We ran RPBE on r2SCAN+rVV10 geometries on single Ca atom on suspended single-layer 1T-HfSe2 with one V_Se in the top face (remark: the same calculation in r2SCAN+rVV10 missed its lab check; a site away from the opening is lower) and found that its binding energy (at its deepest site, against the free atom, positive if bound) is 2.48 eV and its energy relative to an adatom on the pristine sheet (at its deepest site) is 0.28 eV.

We ran HSE06-D3(BJ) on r2SCAN+rVV10 geometries on one Se atom on a free-standing trigonal-prismatic (1H) WS2 monolayer with one missing S in each face at the closest possible spacing (remark: barely checked against measurements) and found that its binding energy (at its deepest site, against the free atom, positive if bound) is 5.59 eV and its energy relative to an adatom on the pristine sheet (at its deepest site) is -4.13 eV.

When the B_i-O_i defect pair in ruthenium (Ru) (space group P6_3/mmc, no. 194) (96-site cell, pair separation 4.14 Å, no common host neighbours, B with 6 and O with 4 Ru neighbours) is calculated with RPBE on rescaled r2SCAN geometries (remark: not checked against measurements; may not be converged with the cell's size), the binding energy (positive if they attract) is 0.051 eV.

When the Ru-O pair (Ru on Co's site and interstitial O) in Co (space group Fm-3m) (108-site supercell, 3.07 Å apart, sharing 3 host neighbours, O beside 6 Co, parallel moments) is calculated with r2SCAN meta-GGA (remark: not checked against measurements; r2SCAN overstates cobalt's moment), the binding energy (positive if they attract) is 0.005 eV.

When the Ag-B pair (Ag on Cu's site and interstitial B) in Cu (space group Fm-3m) (108-site supercell) is calculated with r2SCAN meta-GGA (remark: not checked against measurements; the lone B has another site of nearly the same energy), the binding energy (of the most stable configuration found, positive if they attract) is 0.106 eV.

When the interstitial-substitutional O-S pair (S on the Mo site) in molybdenum (Mo) (space group Im-3m, no. 229) (supercell: 108 sites, separation: 2.39 Å, shared host neighbors: none, Mo neighbors of O: 5) is calculated with r2SCAN meta-GGA (remark: not checked against measurements; the interaction reaches far, so further shells and periodic images may matter), the binding energy (positive if they attract) is 1.810 eV.

When single Hf atom on freestanding pristine monolayer SnS2 in the 1T phase is calculated with r2SCAN+rVV10 (remark: this method missed its lab check; may not be converged; a lower state that displaces an atom of the sheet isn't counted), the binding energy (at its deepest site, against the free atom, positive if bound) is 6.60 eV and the energy relative to bulk Hf (at its deepest site) is 0.08 eV.

We ran rev-vdW-DF2 on r2SCAN+rVV10 geometries on individual Pb atom on a free-standing 1H-MoSe2 membrane with a defect cut from its upper face by removing one Mo and three Se atoms bonded to it (remark: the same calculation in r2SCAN+rVV10 missed its lab check) and found that its binding energy (at its deepest site, against the free atom, positive if bound) is 3.03 eV, its energy relative to the free atom (at the transition state for passing through) is -2.06 eV, its energy relative to an adatom on the pristine sheet (at its deepest site) is -1.95 eV and its energy relative to an adatom on the pristine sheet (at the transition state for passing through) is -0.98 eV.

We ran RPBE on rescaled r2SCAN geometries on the Mn–Mn solute pair (both atoms on Al lattice sites) in ruthenium aluminide (RuAl) (space group Pm-3m, no. 221) (CsCl-type structure, 108-site supercell, pair separation 3.02 Å (ideal site separation 2.98 Å), 4 shared host neighbours, parallel moments) (remark: not checked against measurements; the lone Mn would take another site where the host is poor in Ru) and found that its binding energy (positive if they attract) is -0.095 eV.

When the substitutional-interstitial Ru-N pair (Ru on the Cu site) in copper dialuminide (CuAl2) (space group I4/mcm, no. 140) (θ-type cell of 96 sites, r = 3.22 Å, 2 common host neighbours, 4 Al around N) is calculated with RPBE on rescaled r2SCAN geometries (remark: not checked against measurements), the binding energy (positive if they attract) is -0.103 eV.

We ran RPBE on r2SCAN+rVV10 geometries on In single atom + V_S(top) + V_S(bottom), nearest pair, in free-standing 1T-SnS2 monolayer (remark: the same calculation in r2SCAN+rVV10 missed its lab check; a lower state that displaces an atom of the sheet isn't counted) and found that its binding energy (at its deepest site, against the free atom, positive if bound) is 1.72 eV and its energy relative to an adatom on the pristine sheet (at its deepest site) is 0.07 eV.

When a single Cr atom on unsupported pristine trigonal-prismatic (1H) monolayer MoS2 at 2% equibiaxial tensile strain is calculated with RPBE on r2SCAN+rVV10 geometries (remark: the same calculation in r2SCAN+rVV10 missed its lab check), the binding energy (at its deepest site, against the free atom, positive if bound) is 0.85 eV and the energy relative to the free atom (at the transition state for passing through) is 0.94 eV.

When one Re adatom on unsupported graphene with a divacancy whose 4 edge carbons are replaced in alternation by N and O is calculated with RPBE on r2SCAN+rVV10 geometries (remark: the same calculation in r2SCAN+rVV10 missed its lab check; a lower state that displaces an atom of the sheet isn't counted), the binding energy (at its deepest site, against the free atom, positive if bound) is 3.38 eV and the energy relative to an adatom on the pristine sheet (at its deepest site) is -3.93 eV.

We ran rev-vdW-DF2 on r2SCAN+rVV10 geometries on one Pb atom on free-standing monolayer 1H-WSe2 with O in place of one Se of the upper face (remark: the same calculation in r2SCAN+rVV10 missed its lab check) and found that its binding energy (at its deepest site, against the free atom, positive if bound) is 1.11 eV, its energy relative to the free atom (at the transition state for passing through) is 4.66 eV, its energy relative to an adatom on the pristine sheet (at its deepest site) is -0.17 eV and its energy relative to an adatom on the pristine sheet (at the transition state for passing through) is 5.60 eV.

When the O_Ir–S_Ir defect pair, with both O and S off-center, in iridium (Ir) (space group Fm-3m, no. 225) (supercell, N_sites = 108) is calculated with RPBE on rescaled r2SCAN geometries (remark: the same calculation in r2SCAN missed its lab check on indium's pairs in Cu and Ag; may include binding to the vacancies beside the guests; the two sharing one site, which wasn't tried, may be lower), the binding energy (of the most stable configuration found, positive if they attract) is 0.878 eV.

We ran RPBE on rescaled r2SCAN geometries on the pair of off-center substitutional C atoms on Ni sites in nickel monosilicide (NiSi) (space group Pnma, no. 62) (MnP type structure, 96-site supercell, 3.61 Å apart, on lattice sites 2.69 Å apart, sharing no host neighbours, each C beside 4 Si and 1 Ni) (remark: not checked against measurements; may include binding to the vacancy beside C; the interaction reaches far, so further shells and periodic images may matter) and found that its binding energy (positive if they attract) is -0.022 eV.

When the Cu-S pair (Cu on Al's site and S off-centre on a vacant Al site) in Al (space group Fm-3m) (108-site supercell, 3.86 Å apart, on lattice sites 3.99 Å apart, sharing 2 host neighbours, S beside 3 Al) is calculated with RPBE on rescaled r2SCAN geometries (remark: the same calculation in r2SCAN missed its lab check on indium's pairs in Cu and Ag; may include binding to the vacancy beside S; may not be converged with the k-mesh), the binding energy (positive if they attract) is -0.010 eV.

We ran rev-vdW-DF2 on r2SCAN+rVV10 geometries on V adatom on a free-standing 1T-TiS2 monolayer containing a single top-layer S vacancy (remark: the same calculation in r2SCAN+rVV10 missed its lab check; a lower state that displaces an atom of the sheet isn't counted) and found that its binding energy (at its deepest site, against the free atom, positive if bound) is 4.39 eV and its energy relative to an adatom on the pristine sheet (at its deepest site) is 0.60 eV.

When the substitutional-interstitial Ti-C pair (Ti on the Rh site) in rhodium (Rh) (space group Fm-3m, no. 225) (separated by 3.36 Å, 3 host atoms adjacent to both, 6 Rh around C, 108-site supercell) is calculated with r2SCAN meta-GGA (remark: not checked against measurements), the binding energy (positive if they attract) is 0.086 eV.

When Sc adatom on free-standing O-doped 1H-WS2 monolayer (one upper-face S replaced by O) is calculated with r2SCAN+rVV10 (remark: this method missed its lab check), the binding energy (at its deepest site, against the free atom, positive if bound) is 3.09 eV, the energy relative to the free atom (at the transition state for passing through) is 1.23 eV, the energy relative to bulk Sc (at its deepest site) is 1.10 eV, the energy relative to bulk Sc (at the transition state for passing through) is 5.43 eV, the energy relative to an adatom on the pristine sheet (at its deepest site) is -1.22 eV and the energy relative to an adatom on the pristine sheet (at the transition state for passing through) is 3.10 eV.

When one Sc atom on free-standing monolayer 1T-PtSe2 with one Pt vacancy is calculated with rev-vdW-DF2 on r2SCAN+rVV10 geometries (remark: the same calculation in r2SCAN+rVV10 missed its lab check; may not be converged; the atom pulls one of the sheet's from its place; a much deeper state that heals the lattice may be missing), the binding energy (at its deepest site, against the free atom, positive if bound) is 9.46 eV and the energy relative to an adatom on the pristine sheet (at its deepest site) is -5.23 eV.

When one O atom on free-standing graphene with a divacancy whose 4 rim atoms each carry one H is calculated with HSE06-D3(BJ) on r2SCAN+rVV10 geometries (remark: barely checked against measurements; a lower state that displaces an atom of the sheet isn't counted), the binding energy (at its deepest site, against the free atom, positive if bound) is 2.60 eV, the energy relative to ½ O2 (at its deepest site) is 0.08 eV and the energy relative to an adatom on the pristine sheet (at its deepest site) is -1.00 eV.

When one Zr atom on a free-standing trigonal-prismatic (1H) WS2 monolayer with two adjacent S top-bottom pairs missing is calculated with r2SCAN+rVV10 (remark: this method missed its lab check; a lower state that displaces an atom of the sheet isn't counted), the binding energy (at its deepest site, against the free atom, positive if bound) is 6.40 eV, the energy relative to bulk Zr (at its deepest site) is -0.44 eV and the energy relative to an adatom on the pristine sheet (at its deepest site) is -4.18 eV.

When one Y atom on free-standing monolayer 1H-MoTe2 with two Te vacancies, one in each face and as close as they can be is calculated with HSE06+rVV10 on r2SCAN+rVV10 geometries (remark: the same calculation in r2SCAN+rVV10 missed its lab check; at its deepest site the atom has taken the place of one Mo, which it pushed off), the binding energy (at its deepest site, against the free atom, positive if bound) is 6.25 eV and the energy relative to an adatom on the pristine sheet (at its deepest site) is -4.24 eV.